First-principles data

formula & system & functional & result \\
\hline
transition state of the gas-phase ligand exchange Pt(acac)2 + Al(CH3)2Cl → Pt(acac)Cl + Al(acac)(CH3)2 & singlet path, step 1 of 2; acac: acetylacetonate & ωB97X-D3(BJ) & r(Al–O) for the bond made in the reaction 1.87 Å; Mayer bond order (MBO) of the Al–O bond created during the reaction 0.57 \\
transition state of the gas-phase protolysis Al(CH3CH(CH3)O)(CH3)2 + CH3CH2OH → Al(CH3CH2O)(CH3)2 + CH3CH(CH3)OH & singlet-state reaction & ωB97X-D3(BJ) & d(Al–O) of the breaking bond 1.87 Å; Al-O Mayer bond order (breaking bond) 0.67; d(H–O) of the breaking bond 1.22 Å; H-O Mayer bond order (breaking bond) 0.46; distance between the Al and O atoms of the bond being made 1.88 Å; forming-bond Al-O Mayer BO 0.66 \\
reactant complex of the gas-phase ligand exchange Rh(acac)(cod) + Al(CH3)2Cl → Rh(cod)Cl + Al(acac)(CH3)2 & singlet; acac: acetylacetonate, cod: 1,5-cyclooctadiene & ωB97X-D3(BJ) & r(Al–O) for the bond made in the reaction 1.90 Å; Mayer bond order (MBO) of the Al–O bond created during the reaction 0.51 \\
transition state of the gas-phase ligand exchange Ir(acac)(cod) + AlI3 → Ir(cod)I + Al(acac)I2 & singlet path, step 2 of 2; acac: acetylacetonate, cod: 1,5-cyclooctadiene & ωB97X-D3(BJ) & r(Al–O) for the bond made in the reaction 1.76 Å; Mayer bond order (MBO) of the Al–O bond created during the reaction 0.99 \\